Computed values

Crystal, Space group, Method, Result
Na2SrCeBr8, P2/m, r2SCAN+rVV10, hole mass along an axis tilted 9° from [101] 2.9 m_0; hole mass along an axis tilted 6° from [10−1] 19 m_0
tetragonal Cl7CsMg2Rb2, I4/mmm, r2SCAN+rVV10, "ab-plane hole mass 4.1 m_0; m*_h,∥c 7.7 m_0"
Ba3La2UN6, C2/m, DFT-r2SCAN, effective mass of holes in the [101] direction 0.62 m_0; m_h* (∥ b) 0.72 m_0; hole mass along an axis tilted 2° from [10−1] 2.7 m_0
monoclinic C15H17O4P, P21, r2SCAN+rVV10, "a-axis hole mass m_h,a 1.0 m_0; m_h* (∥ b) 4.1 m_0"
TlErF4, Cmcm, DFT-r2SCAN, "a-axis hole mass m_h,a 3.8 m_0; m*_h,∥c 6.0 m_0; m_h* (∥ b) 14 m_0"
rhombohedral Na4NpSe8Y3, R-3m, r2SCAN+rVV10, ab-plane hole mass 1.1 m_0
triclinic Ag5Au3S4, P1, DFT-r2SCAN, hole effective mass m_h* at 12° from the b* axis 0.43 m_0; effective mass of holes at 17° to the bc-plane normal 0.76 m_0; hole eff. mass (20° from c) 3.7 m_0
monoclinic FeNa2O4Rh, P2/m, r2SCAN+U, "a-axis hole mass m_h,a 1.4 m_0; m_h* (∥ b) 1.9 m_0; hole effective mass m_h* normal to the (001) plane 46 m_0"
rhombohedral Ac3HfO8Rb3, R-3m, DFT-r2SCAN, "ab-plane hole mass 0.97 m_0; m*_h,∥c 4.5 m_0"
tetragonal Cu2GaInTe4, I-42m, r2SCAN+rVV10, "ab-plane hole mass 0.47 m_0; m*_h,∥c 0.46 m_0"
orthorhombic NiO4VZn, Imma, r2SCAN+U, "m_h* (∥ b) 1.7 m_0; a-axis hole mass m_h,a 2.1 m_0"
tetragonal LaVO4, I41/amd, DFT-r2SCAN, "ab-plane hole mass 2.1 m_0; m*_h,∥c 3.5 m_0"
Fr2SeF6, P-3m1, DFT-r2SCAN, ab-plane hole mass 15 m_0
monoclinic Li2Mg2S6U, C2/m, DFT-r2SCAN, m_h* (∥ b) 0.57 m_0; hole mass along an axis tilted 13° from [101] 1.1 m_0; hole mass along an axis tilted 13° from [10−1] 5.8 m_0
MgV2O2F6, P1, r2SCAN+U, effective mass of holes in the [1−10] direction 3.6 m_0
rhombohedral Ca2CdS6U, R3, r2SCAN+rVV10, "ab-plane hole mass 3.8 m_0; m*_h,∥c 3.5 m_0"
AgZrBr6, C2/m, r2SCAN+rVV10, effective mass of holes in the [101] direction 1.0 m_0; m_h* (∥ b) 3.5 m_0; hole mass along an axis tilted 2° from [10−1] 4.4 m_0
monoclinic CrMnS3Tl, P21/m, DFT-r2SCAN, m_h* (∥ b) 0.46 m_0; effective mass of holes at 2° to the a-axis 48 m_0
triclinic AlGaMgSe3Te, P1, r2SCAN+rVV10, hole mass along an axis tilted 2° from [11−1] 0.61 m_0; hole mass along an axis tilted 13° from [111] 1.9 m_0; hole mass along an axis tilted 6° from [1−10] 6.2 m_0
rhombohedral Br3I3Na8O, R-3m, r2SCAN+rVV10, "ab-plane hole mass 15 m_0; m*_h,∥c 3.6 m_0"
trigonal Al2O7Sb2Tl2, P-3m1, DFT-r2SCAN, "ab-plane hole mass 8.5 m_0; m*_h,∥c 7.5 m_0"
trigonal F6GeLiRb, P312, DFT-r2SCAN, "ab-plane hole mass 41 m_0; m*_h,∥c 28 m_0"
monoclinic KRb2Se4U, P2/m, r2SCAN+rVV10, m_h* (∥ b) 1.1 m_0; hole eff. mass (3° from c) 1.3 m_0; effective mass of holes at 3° to the bc-plane normal 1.8 m_0
triclinic C20H17GeN, P-1, r2SCAN+rVV10, hole mass along an axis tilted 18° from [10−1] 4.7 m_0; hole mass along an axis tilted 15° from [101] 12 m_0; hole effective mass m_h* at 6° from the b* axis 38 m_0